GGA-PBEsol predicts that trigonal TaNb₄ZrN₆ (P3m1) has a density of 9.418 g/cm³, a mean distance to the nearest neighbour of 2.189 Å, a lattice constant a of 3.113 Å, a lattice constant c of 15.29 Å and a mean distance from the Ta site to its 6 nearest neighbours of 2.171 Å.
WC predicts that tetragonal NbScSr₂O₆ (I4/m) (+1.5% uniaxial strain along [100]) has an energy relative to the unstrained cell of 1.954 meV/atom and a uniaxial stress, positive in tension of 3.193 GPa.
PET-MAD-S 1.6 (machine-learned potential) gives orthorhombic W₅GeSi₂ (Ima2) a shear modulus (Hill average) of 126.8 GPa, a Young's modulus (Hill average) of 325.3 GPa, a Poisson's ratio (Hill average) of 0.283, a longitudinal speed of sound in a polycrystal of 5.278 km/s, a transverse speed of sound in a polycrystal of 2.905 km/s and an elastic Debye temperature of 395.5 K.
GGA-PBEsol predicts that monoclinic CdMg₅O₆ (C2/m) (+1.5% biaxial strain in the (001) plane, other dimensions held) has an energy relative to the unstrained cell of 4.878 meV/atom and a mean in-plane stress, positive in tension of 5.410 GPa.
MACE-MPA-0 (machine-learned potential) gives rhombohedral Co₃Fe₃Si₂ (R3m) (+0.5% biaxial strain in the (0001) plane) an energy relative to the unstrained cell of 0.816 meV/atom and a mean in-plane stress, positive in tension of 2.336 GPa.
GGA-PBEsol gives FeSi-type cobalt monosilicide (+1% biaxial strain in the (001) plane) an energy relative to the unstrained cell of 2.703 meV/atom and a mean in-plane stress, positive in tension of 4.210 GPa.
r²SCAN+rVV10 predicts that rhombohedral In₂B₃NAs₄ (R3m) has a volume of 16 Å³ per atom.
PBE0@PBE predicts that α-CsSO2F (Pnma) has a calculated smallest direct gap of 7.101 eV.
PBE+D3(BJ) predicts that triclinic ReMnS₄ (P-1) (-2.25% uniaxial strain along [001], other dimensions held) has a calculated band gap of 0.7 eV.
MACE-MPA-0 (machine-learned potential) predicts that hexagonal Pd₄GeSi (P-6) (-0.75% biaxial strain in the (0001) plane) has an energy relative to the unstrained cell of 0.768 meV/atom and a mean in-plane stress, positive in tension of -1.093 GPa.
GGA-PBE gives a 2D form of Sn₂SSe (on the lattice of Ge2SSe) an electron affinity of 3.1 eV.
GGA-PBE gives Sc2GaN3 (P-3m1) (-1.5% biaxial strain in the (0001) plane) a strain normal to the (0001) plane of 0.662 %.